Simulation summary

RuCaSrH6 [F-43m] by r²SCAN => Voigt–Reuss–Hill shear modulus 37.74 GPa, Young's modulus (Voigt–Reuss–Hill average) 92.60 GPa, mixing energy relative to Sr2RuH6 and Ca2RuH6 in the Fm-3m structure 11.57 meV atom⁻¹, isotropic Poisson ratio (VRH) 0.227, polycrystalline P-wave velocity 5.276 km/s, vt (polycrystal) 3.136 km/s
Bi4Sb2Se9 [P-1] by PET-OMat-S+D3(BJ) (machine-learned potential) => Voigt–Reuss–Hill shear modulus 19.40 GPa, Young's modulus (Voigt–Reuss–Hill average) 49.43 GPa, highest zone-center phonon frequency of the computed cell 187.8 1/cm, mixing energy relative to Bi2Se3 and Sb2Se3 in the R-3m structure -2.775 meV atom⁻¹, isotropic Poisson ratio (VRH) 0.274
NiPtCo4 [Pmm2] by MACE-MPA-0 (machine-learned potential) => Voigt–Reuss–Hill shear modulus 99.37 GPa, Young's modulus (Voigt–Reuss–Hill average) 256.9 GPa, isotropic Poisson ratio (VRH) 0.293, polycrystalline P-wave velocity 5.456 km/s, vt (polycrystal) 2.952 km/s, Debye temperature (elastic) 429.9 K
W2TaTi [Imm2] by PET-OMat-S (machine-learned potential) => Voigt–Reuss–Hill shear modulus 61.98 GPa, Young's modulus (Voigt–Reuss–Hill average) 169.0 GPa, isotropic Poisson ratio (VRH) 0.363, polycrystalline P-wave velocity 4.411 km/s, vt (polycrystal) 2.045 km/s, Debye temperature (elastic) 268.2 K
ZnCdSiO4 [P2/m] by PBEsol => Voigt–Reuss–Hill shear modulus 68.68 GPa, Young's modulus (Voigt–Reuss–Hill average) 184.4 GPa, isotropic Poisson ratio (VRH) 0.342, polycrystalline P-wave velocity 6.689 km/s, vt (polycrystal) 3.276 km/s, Debye temperature (elastic) 508.4 K
Cu7Ag3 [Pmmm] by PET-OMAD-S (machine-learned potential) => Voigt–Reuss–Hill shear modulus 36.22 GPa, Young's modulus (Voigt–Reuss–Hill average) 99.92 GPa, elastic stiffness constant C11 164.8 GPa, elastic stiffness constant C12 114.0 GPa, elastic stiffness constant C13 134.2 GPa, elastic stiffness constant C33 148.2 GPa
Sc4As2PSe [P4/mmm] by MACE-MPA-0 (machine-learned potential) => Voigt–Reuss–Hill shear modulus 63.33 GPa, Young's modulus (Voigt–Reuss–Hill average) 153.4 GPa, highest zone-center phonon frequency of the computed cell 259.5 1/cm, mixing energy relative to Sc4As3Se and Sc4P3Se in the Pm-3m structure 6.921 meV atom⁻¹, isotropic Poisson ratio (VRH) 0.211, polycrystalline P-wave velocity 6.158 km/s
ZrSrAs2O8 [C2/m] by r²SCAN => Voigt–Reuss–Hill shear modulus 36.27 GPa, Young's modulus (Voigt–Reuss–Hill average) 89.40 GPa, isotropic Poisson ratio (VRH) 0.232, polycrystalline P-wave velocity 4.968 km/s, vt (polycrystal) 2.933 km/s, Debye temperature (elastic) 392.4 K
AlCu2Zr5 [I4/mmm] by PET-MAD-S 1.6 (machine-learned potential) => Voigt–Reuss–Hill shear modulus 35.39 GPa, Young's modulus (Voigt–Reuss–Hill average) 95.42 GPa, elastic stiffness constant C11 136.8 GPa, elastic stiffness constant C12 78.84 GPa, elastic stiffness constant C13 92.97 GPa, elastic stiffness constant C33 141.7 GPa
Zn3S2Te [P6_3mc] by PBEsol => Voigt–Reuss–Hill shear modulus 29.61 GPa, Young's modulus (Voigt–Reuss–Hill average) 77.11 GPa, elastic stiffness constant C11 106.9 GPa, elastic stiffness constant C12 47.42 GPa, elastic stiffness constant C13 37.68 GPa
HgS [Cmc2_1] by r²SCAN => Voigt–Reuss–Hill shear modulus 14.58 GPa, Young's modulus (Voigt–Reuss–Hill average) 40.37 GPa, isotropic Poisson ratio (VRH) 0.384, polycrystalline P-wave velocity 3.236 km/s, vt (polycrystal) 1.403 km/s, Debye temperature (elastic) 159.1 K; vs experiment: HgS (cinnabar, P3121): longitudinal speed of sound = 2.4 km/s, transverse speed of sound = 1.27 km/s; HgS (phase not stated): Debye temperature = 152 K (calorimetric, extrapolated to 0 K)
AlFe3 [Immm] by PET-OMat-S (machine-learned potential) => Voigt–Reuss–Hill shear modulus 47.54 GPa, Young's modulus (Voigt–Reuss–Hill average) 127.1 GPa, elastic stiffness constant C11 257.2 GPa, elastic stiffness constant C12 6.93 GPa, elastic stiffness constant C13 124.7 GPa, elastic stiffness constant C33 140.9 GPa; vs experiment: AlFe3 (DO3, Fm-3m): Young's modulus = 140 GPa (nominal AlFe3, alloy listed with about 2.5 wt% Cr and 1 wt% Nb)
AuTa4C3 [P6_3/mmc] by PET-OMAD-S (machine-learned potential) => Voigt–Reuss–Hill shear modulus 116.2 GPa, Young's modulus (Voigt–Reuss–Hill average) 301.4 GPa, elastic stiffness constant C11 408.3 GPa, elastic stiffness constant C12 153.7 GPa, elastic stiffness constant C13 178.4 GPa, elastic stiffness constant C33 391.1 GPa
ordered Cd0.25Zn0.5Hg0.25Se0.75Te0.25 [Cm] by Stillinger-Weber (force field) => Voigt–Reuss–Hill shear modulus 26.62 GPa, Young's modulus (Voigt–Reuss–Hill average) 69.52 GPa, highest zone-center phonon frequency of the computed cell 304.5 1/cm, mixing energy relative to CdHg3Se3Te and CdZn3Se3Te in the R3m structure 5.570 meV atom⁻¹, isotropic Poisson ratio (VRH) 0.306, polycrystalline P-wave velocity 3.889 km/s
Si3CO8 [C2] by SevenNet-0 (machine-learned potential) => Voigt–Reuss–Hill shear modulus 24.39 GPa, Young's modulus (Voigt–Reuss–Hill average) 64.02 GPa, highest zone-center phonon frequency of the computed cell 1171 1/cm, mixing energy relative to SiO2 and CO2 in the P1 structure 32.29 meV atom⁻¹, isotropic Poisson ratio (VRH) 0.312, polycrystalline P-wave velocity 6.474 km/s
AgScBaSe3 [P2_1/m] by PET-OMat-S+D3(BJ) (machine-learned potential) => Voigt–Reuss–Hill shear modulus 23.49 GPa, Young's modulus (Voigt–Reuss–Hill average) 60.69 GPa, highest zone-center phonon frequency of the computed cell 248.2 1/cm, isotropic Poisson ratio (VRH) 0.292, polycrystalline P-wave velocity 3.710 km/s, vt (polycrystal) 2.011 km/s